Li3GaH6 (C2/m); HSE06; calculated E$_{g}$^dir: 3.376 eV